Computed values

formula & space group & system & theory & magnetic moment [μB per atom] \\
\hline
TiRuO4 & P21/c & +1.12% shear strain between [001] and [010] & DFT-PBEsol & 0.1 \\
Rb4VS4 & P-43m & +2% biaxial strain in the (110) plane & revPBE & 0.1 \\